1. Ru(0001) (clean surface), C atom (bonded to O and 2 C; one of 3 alike) of intact adsorbed Ru(acac)3, coverage 0.63 per nm²: RPBE ΔSCF on r2SCAN+rVV10 geometries (remark: not checked against measurements; partly dissociated, with a bond stretched by over 18%) XPS chemical shift of C 1s vs. C bonded to 4 H in CH4(g) (adsorbate-free surface work function added) -0.15 eV
2. OH-terminated m-HfO2(001) (7.6 bridging OH nm⁻²), C atom (in C12H29N3Ta; bonded to N and 3 C) of the adsorbed product of the step O-H* + Ta(NtBu)(NEt2)3 → O-Ta(NtBu)(NEt2)2* + HNEt2, coverage 0.95 per nm²: r2SCAN ΔSCF on r2SCAN+rVV10 geometries (remark: not checked against measurements; the product may have lower forms) core-level C 1s binding-energy shift (relative to C bonded to N and 3 C in gaseous Ta(NtBu)(NEt2)3) -0.19 eV, initial-state part of the C 1s shift (relative to C bonded to N and 3 C in gaseous Ta(NtBu)(NEt2)3) 0.68 eV, final-state (screening) part of the C 1s shift (relative to C bonded to N and 3 C in gaseous Ta(NtBu)(NEt2)3) -0.87 eV
3. 4H-SiC, Ge substituting for Si paired with vanadium substituting for Si, 4H polytype, charge +1, on the Si site with 4 C at 1.89 to 1.90 Å and the Si site with 4 C at 1.88 to 1.89 Å, atom: C with 2 Si at 1.89 Å, 1 V at 1.92 Å and 1 Ge at 1.99 Å, 1.9 Å from the defect: HSE06 ΔSCF on r2SCAN geometries (remark: such values missed their lab check) C 1s core-level shift relative to the same site in the perfect crystal 0.58 eV, C 1s core-level shift with respect to the site-averaged pristine bulk value 0.61 eV
4. bare RuAl(110), C atom (in C10H9Co2O4; bonded to O and Co, and to 2 Ru and Al of the surface) of reacted dicobalt hexacarbonyl tert-butylacetylene (split into C10H9Co2O4 (on Al and Ru), 2 × CO (on Ru) and H (on Ru)), coverage 1.00 per nm²: RPBE ΔSCF on r2SCAN+rVV10 geometries (remark: not checked against measurements; other products may be lower) core-level C 1s binding-energy shift (relative to C bonded to O and Co in gaseous CCTBA, a mean over 6 such atoms, after adding the adsorbate-free surface's work function) -2.93 eV
5. ZrO2(-111) (monoclinic, clean surface), C atom (in C3H9Si; bonded to 3 H and Si; one of 3 alike) of reacted SiMe3(OMe) (split into C3H9Si (on O) and CH3O (on Zr)), coverage 0.75 per nm²: r2SCAN ΔSCF on r2SCAN+rVV10 geometries (remark: not checked against measurements; other products may be lower) C 1s BE shift, ref. C bonded to 3 H and Si in gaseous SiMe3(OMe) -0.25 eV, initial-state part of the C 1s shift (relative to C bonded to 3 H and Si in gaseous SiMe3(OMe)) 0.81 eV, final-state (screening) part of the C 1s shift (relative to C bonded to 3 H and Si in gaseous SiMe3(OMe)) -1.06 eV
6. corundum (Al2O3), C–Y defect pair (C_Al–Y_Al), charge -1, atom: C with 3 O at 1.47 to 1.52 Å and 1 Al at 2.07 Å, part of the defect: r2SCAN ΔSCF (remark: such values missed their lab check; less sure, as charge may have moved towards the hole) C 1s XPS chemical shift vs. C on the Al site (q = +1) -4.64 eV, final-state contribution to the C 1s core-level shift relative to C on the Al site in charge state +1 0.01 eV
7. pristine TiN(100), C atom (in C2H6N; bonded to 3 H and N; one of 2 alike) of the adsorbed product of the step Zr(NMe2)4 → Zr(NMe2)3* + NMe2*, coverage 0.86 per nm²: r2SCAN ΔSCF on r2SCAN+rVV10 geometries (remark: not checked against measurements; the program warned about the relaxation's electronic state; the product may have lower forms; the hole is probably overscreened in this small cell) core-level C 1s binding-energy shift (relative to C bonded to 3 H and N in gaseous Zr(NMe2)4, a mean over 8 such atoms, after adding the adsorbate-free surface's work function) -2.01 eV, final-state (screening) part of the C 1s shift (relative to C bonded to 3 H and N in gaseous Zr(NMe2)4, a mean over 8 such atoms, after adding the adsorbate-free surface's work function) -1.93 eV
8. bare β-Si3N4(10-10), C atom (bonded to 3 H and Si; C-Si 1.86 Å) of intact adsorbed SiMe3Cl, coverage 0.76 per nm²: PBEsol ΔSCF on r2SCAN+rVV10 geometries (remark: not checked against measurements; at best metastable, as a reacted form is lower) C 1s BE shift referenced to C attached to 3 H and one Si in chlorotrimethylsilane vapor 0.82 eV
9. hydroxylated anatase TiO2(001), with 4.7 terminal OH per nm², C atom (in C12H21O2Ti; bonded to 3 H and C; one of 5 alike) of the adsorbed product of the step O-H* + Ti(C5Me5)(OMe)3 → O-Ti(C5Me5)(OMe)2* + MeOH, coverage 0.78 per nm²: PBEsol ΔSCF on r2SCAN+rVV10 geometries (remark: not checked against measurements; the real surface's full reconstruction is left out; the product may have lower forms) core-level C 1s binding-energy shift (relative to C bonded to 3 H and C in gaseous Ti(C5Me5)(OMe)3) 0.14 eV
10. silanol-terminated SiO2 (α-cristobalite, (101) face) with 4.9 single ≡Si–OH sites per nm², C atom (in a molecule with no bond to the surface; bonded to 3 H and N) of intact adsorbed MeNHNH2, coverage 0.61 per nm²: PBEsol ΔSCF on r2SCAN+rVV10 geometries (remark: not checked against measurements) core-level C 1s binding-energy shift (relative to C bonded to 3 H and N in gaseous MeNHNH2) 0.27 eV
11. bare Co(0001), C atom (in C6H14N; bonded to 3 H and C; one of 4 alike) of the adsorbed product of the step SiH3(NiPr2) → SiH3* + NiPr2*, coverage 1.19 per nm²: RPBE ΔSCF on r2SCAN+rVV10 geometries (remark: not checked against measurements; the product may have lower forms) C 1s binding energy shift with respect to C bound to 3 H and another C in gaseous SiH3(NiPr2) (adsorbate-free surface's work function added) -1.00 eV
12. SiO2 on 4H-SiC(11-20), C atom (bonded to 4 Si at 1.85 to 1.94 Å; 2.9 Å from the defect's centre; 0.7 Å into the 4H-SiC from the interface) at an O vacancy (charge 0; 2.2 Å into the amorphous SiO2 from the interface) in a stack: HSE06 ΔSCF (remark: atoms' shifts narrowly missed their lab check; one small model of the interface) XPS binding-energy shift of C 1s from the same atom's defect-free value -0.01 eV